Simulation summary

With LAK on r²SCAN geometries, we obtain for an O atom (bonded to 1 In and 2 Ga; 3.18 Å from the defect) at an O vacancy (charge 0; the missing O was bonded to 2 In and 1 Ga; nearest metals In at 1.5 Å, Ga at 1.7 Å, In at 2.5 Å, Zn at 3.2 Å and In at 3.5 Å) in amorphous InGaZnO$_{4}$ with a low mass density of 5.53 g cm⁻³ (remark: such values missed their lab check; a learned potential made the glass) a C_Q(¹⁷O) of 4.73 MHz.